{"formula": "AlEt3 adsorbed on GaN(0001), with NH2 on three in four of the top Ga atoms and NH3 on the rest", "case": "non-dissociative adsorption, θ = 0.95 nm⁻²", "xc": "ωB97M-V//r2SCAN+rVV10", "remark": "not checked against measurements; the slab has an unscreened polarization field; counts from the monomer, though the vapour can be largely dimers", "E_slab+ads − E_slab − E_ads,free [eV]": -1.23}
{"formula": "the reactant complex of the gas-phase ligand exchange RhCl(CO)2 + GeH4 → RhH(CO)2 + GeH3Cl", "case": "singlet", "xc": "r2SCAN-D4//ωB97X-D3(BJ)", "remark": "not checked against measurements", "enthalpy relative to the separated reactants at 298 K [kJ mol⁻¹]": -70.0}
{"formula": "rutile GeO2", "sg": "P42/mnm", "case": "Al on Ge's site next to Ga on Ge's site, charge -1, spin 1/2, about Cs symmetry, nucleus: Ge with 6 O at 1.83 to 1.95 Å, 1.95 Å from the atom with the most spin", "xc": "DFT-HSE06", "remark": "the isotropic part lacks core polarization", "⁷³Ge principal hyperfine coupling constant of smallest magnitude [MHz]": 8.00, "principal HFCC A(⁷³Ge), intermediate in magnitude [MHz]": 8.39, "⁷³Ge A-tensor eigenvalue of largest magnitude [MHz]": 9.09}
{"formula": "complex formation in water ([ZnBr(H₂O)₅]⁺ + Br⁻ ⇄ [ZnBr₂(H₂O)₂] + 3 H₂O)", "xc": "r2SCAN-D4/SMD//B3LYP-D4 with 12 explicit outer waters", "remark": "the same calculation in ωB97M-V/SMD missed its lab check; the method's mean absolute error on like measurements is 2.9 log units; a structure keeps a stray imaginary mode", "log10 of the complex formation constant at 25 °C": 1.1}
{"formula": "parallel-stacked AlSe bilayer (GaSe structure) along the AbbA BccB → AbbA CaaC sliding path", "case": "bottom-up stacking notation, uppercase anions", "xc": "optB86b-vdW", "remark": "not checked against measurements", "cell parameter a (kept at the isolated-layer value) [Å]": 3.750, "change in the electrostatic potential discontinuity, top-side minus bottom-side vacuum [mV]": 2.2, "switchable 2D polarization (half the absolute change in out-of-plane dipole moment per unit area) [pC/m]": 0.010, "second-order 2D elastic constant C11 of a single sheet [N/m]": 75.1, "second-order 2D elastic constant C12 of a single sheet [N/m]": 18.1}
{"formula": "In interstitial in a-Ta₃N₅", "case": "q = +3, cell-to-cell mean", "xc": "DFT-r2SCAN", "remark": "a learned potential made the glass", "Bader charge of In at the transition state of migration [e]": 1.59, "total spin magnetic moment at the top of the migration barrier [μ_B]": 0.0, "NN distance of In (migration transition state, TS) [Å]": 2.06, "E_strain of the glass (transition state of migration) [eV]": 4.36}
{"formula": "TiN(111) with a complete NH monolayer at the would-be N positions", "case": "Si atom (in C4H12NSi; bonded to 2 H and N, and to N of the surface) of the adsorbed product of the step N-H* + SiH2(NEt2)2 → N-SiH2(NEt2)* + HNEt2, coverage 1.08 × 10¹⁴ cm⁻²", "xc": "r2SCAN+rVV10", "remark": "an idealized termination; the product may have lower forms", "Si-H bond distance [Å]": 1.50, "Si-N bond distance [Å]": 1.74, "Si–N bond length to the surface [Å]": 1.70, "height above the topmost non-hydrogen atom of the adsorbate-free surface [Å]": 1.8}
{"formula": "ζ-niobium(V) oxide", "case": "Ni on the Nb site (Ni_Nb)", "xc": "DD-RSH-CAM", "remark": "this charge state isn't settled", "distance between Ni and its nearest neighbor O in the +5 charge state [Å]": 1.87, "Ni displacement from the ideal lattice site, charge state +5 [Å]": 0.67, "distance between Ni and its nearest neighbor O in the +3 charge state [Å]": 1.87, "Ni displacement from the ideal lattice site, charge state +3 [Å]": 0.92, "distance between Ni and its nearest neighbor O in the +1 charge state [Å]": 1.92, "Ni displacement from the ideal lattice site, charge state +1 [Å]": 0.59}
{"formula": "conversion of the ring species cyclo[CH₂CH₂CH₂CH₂CH]* to cyclo[CH₂CH₂CH₂CHCH]* with release of H* onto Hf/N-terminated HfN(100)", "xc": "harmonic transition-state theory on r2SCAN+rVV10//rev-vdW-DF2", "remark": "the same calculation in rev-vdW-DF2 missed its lab check on barriers", "log10 of the forward rate constant in s⁻¹ at 200 °C": 2.7, "log10 of the forward rate constant in s⁻¹ at 300 °C": 4.6, "log10 of the forward rate constant in s⁻¹ at 400 °C": 5.8, "log10 of the site-normalized backward rate constant in s⁻¹ at unit coverages, 300 °C": 2.4}
{"formula": "indium gallium oxide (amorphous, 1 In per 5 Ga)", "case": "Ga atom (bonded to 4 O; to 5 O without the defect; 2.16 Å from the defect) at an O vacancy with two H 4.0 and 5.8 Å away (charge +2; as one H on metal and a hydroxyl; the missing O was bonded to 3 Ga; the metals nearest to the vacant site are Ga at 2.1 Å, Ga at 2.2 Å, Ga at 2.6 Å, Ga at 2.8 Å and Ga at 3.0 Å)", "xc": "HSE06 on r2SCAN geometries", "remark": "such values missed their lab check; a learned potential made the glass; includes a lasting rearrangement of the glass", "⁷¹Ga quadrupolar coupling constant C_Q [MHz]": -23.0}
{"formula": "SiH3SiH2SiH2 adsorbed on Si-terminated tetragonal WSi2(112) precovered with 12.9 O per nm²", "case": "1.24 nm² cell", "xc": "RPBE//rev-vdW-DF2", "remark": "the same calculation in rev-vdW-DF2 missed its lab check on clean surfaces; the surface itself rearranges; may include a further rebuilding of the surface", "E_f (vs. SiH₄(g), H₂(g)) [eV]": 0.81, "E_ads − E_ads(clean surface), positive if weaker [eV]": 1.04}
{"formula": "monoclinic hafnia", "case": "Nb–Zr defect pair (Nb_Hf–Zr_Hf), 0 charge state, S = 1/2, symmetry close to C1", "xc": "PBEsol on HSE06 geometries", "integrated spin density summed over all Hf sites [electrons]": 0.06, "integrated spin density summed over all Nb sites [electrons]": 0.68, "integrated spin density summed over all O sites [electrons]": 0.23, "integrated spin density summed over all Zr sites [electrons]": 0.03}
{"formula": "an extra Sb atom in amorphous Si3N4", "case": "mean over cells' lowest sites", "xc": "DFT-r2SCAN", "remark": "not checked against measurements; a learned potential made the glass; charge or spin leaves the guest in some cells; the guest binds to a flaw of the glass in some cells", "(0/+) defect level above the top of the valence band [eV]": 1.62}
{"formula": "clean Cu(100) surface", "case": "Cl atom (in Cl3Si; bonded to Si, and to Cu of the surface; one of 2 alike) of reacted SiCl4 (split into Cl3Si (on Cu) and Cl (on Cu)), coverage 0.99 × 10¹⁴ cm⁻²", "xc": "RPBE ΔSCF on r2SCAN+rVV10 geometries", "remark": "its lab check passed, but had no case like this; other products may be lower", "Cl 2p3/2 binding energy (referenced to the Fermi level, calibrated to one measured line) [eV]": 199.22}
{"formula": "4H-SiC", "sg": "P63mc", "case": "Be on Si's site next to Ti on Si's site, 4H polytype, charge -1, spin 1/2, on the hexagonal site of Si and the quasi-cubic site of Si, about C1 symmetry, nucleus: Si with 4 C at 1.86 to 1.90 Å, 1.86 Å from the atom with the most spin, the highest in isotropic coupling's size of 3 such", "xc": "DD-PBE0 on HSE06 geometries", "N↑ − N↓ in the atom's Voronoi cell [electrons]": 0.006}
{"formula": "amorphous HfO₂ film on amorphous SiO₂", "case": "Si atom (bonded to 4 O at 1.61 to 1.67 Å; 2.6 Å from the defect's centre; 0.2 Å into the amorphous HfO2 from the interface) at interstitial H (charge +1; 0.9 Å into the amorphous SiO2 from the interface) in a stack", "xc": "r2SCAN ΔSCF on HSE06 geometries", "remark": "atoms' shifts narrowly missed their lab check; one small model of the interface; the frozen core made Si's shifts 12% too large in test molecules; includes this model's interface dipole", "Si 2p BE shift (reference: mean peak position inside the amorphous SiO₂, defect absent) [eV]": 0.10}